Simulation summary

| Crystal | Space group | Case | Method | Result |
|---|---|---|---|---|
| In3GaN4 | Pm | +1.2% shear strain between [010] and [100] | GFN1-xTB (tight binding) | energy relative to the unstrained cell 0.198 meV/atom; shear stress 0.321 GPa |
| Hf4AuCuAl6 | C2/m | +0.5% biaxial strain in the (001) plane | PET-OMat-S (machine-learned potential) | energy relative to the unstrained cell 0.696 meV/atom; mean in-plane stress, positive in tension 1.296 GPa |